First-principles data

CHGNet 0.3.0 (machine-learned potential) predicts that a nanosheet of Bi<sub>3</sub>SbTe<sub>6</sub> has a ΔE<sub>mix</sub> vs. isostructural 2D Sb<sub>2</sub>Te<sub>3</sub> and 2D Bi<sub>2</sub>Te<sub>3</sub> of -11.12 meV atom⁻¹.